DFT results

PBEsol gives NiPd6Sn (No. 225) a bulk elastic modulus of 189 GPa.

r2SCAN gives BaZrWN4 (No. 19) a cell volume per atom of 16.2 A^3/atom.

HSE06 gives PbCd5O2(OH)6F4 (No. 1) a computed smallest direct band-gap energy Eg,dir of 2.40 eV and a computed E_gap with SO coupling of 2.39 eV.

r²SCAN+rVV10 gives Cu2ReCl6 (No. 147) a cell volume per atom of 21.4 A^3/atom.

r2SCAN predicts that the (310) facet of BaFe2S4 (No. 97) (remark: may be polar) has a surface energy σ of 0.51 J/m².

r2SCAN predicts that MoGa2Si (No. 123) has a density ρ of 7.36 g/cm3, an energy relative to competing phases of 219 meV atom⁻¹, a cohesive energy Ec of 4.06 eV/atom and a DOS at the Fermi level of 0.30 per eV per atom.

r2SCAN predicts that Ti9PbSi2C6 (No. 194) has a modulus of rigidity (G) of 130.5 GPa and an elastic modulus of 315 GPa.

r²SCAN+rVV10 predicts that TlGeTe (R-3m) has a cell volume per atom of 31.8 A^3/atom.